Calculated properties

formula	space group	system	theory	remark	result	lab value
Ga2AsBi	P3m1, No. 156	(11-20) face, 6.5 Å film	DFT (LDA)	-	calculated energy band gap 0.17 eV	-
rhombohedral Sb2Se3	R-3m, No. 166	isolated sheet, 3 layers	r2SCAN+rVV10	-	calculated energy band gap 0.36 eV	bulk Sb2Se3 (orthorhombic, Pnma): band gap = 1.2 eV (0 K, approximate)
SiGe2N4	P2_1/m, No. 11	-	hybrid DFT (HSE06)	doubtful: it includes the strain energy of another functional's geometry	mixing enthalpy with respect to P63/m Ge3N4 and P63/m Si3N4 8.477 meV/atom	-
In	I4/mmm, No. 139	-	DFT-PBE	-	D_calc 6.936 g/cm^3; In–neighbour distance averaged over the 12 closest atoms 3.391 Å	density = 7.31 g/cm³ (face-centred tetragonal, 293 K)
Pb4O2SeTe	P2/m, No. 10	-	optB88-vdW	-	calculated energy band gap 0.00 eV	-
SbAsI6	R3	sheet, 1 layer	revPBE+D3(BJ)	-	ionisation energy 5.93 eV	-
CsI	Fm-3m, No. 225	(110) face, 13.5 Å film	DFT-PBE	doubtful: it includes the strain energy of another functional's geometry	surface formation energy 0.13 J/m^2	-
alpha-NaVO3	C2/c, No. 15	-	DFT-PBEsol	-	formation energy from the elements -2.35 eV per atom	formation enthalpy = -1147 kJ/mol, or -2.378 eV/atom (monoclinic, 298 K)
Fe3GaO6	R3, No. 146	-	DFT-PBE	-	lattice parameter a 5.048 Å; c lattice constant 13.82 Å	-
In2GaTe2Se	P3m1, No. 156	-	SevenNet-l3i5 (machine-learned potential)	-	incompressibility 43 GPa	-
ordered SnS0.5Se1.5	Cm, No. 8	isolated sheet, 2 layers	HSE06@PBE	doubtful	ionisation energy 6.41 eV	-
orthorhombic NiGe	Pnma, No. 62	(100) face, 10.8 Å film	DFT-PBEsol	-	DOS within ~0.2 eV of E_F 0.463 states/eV per atom	-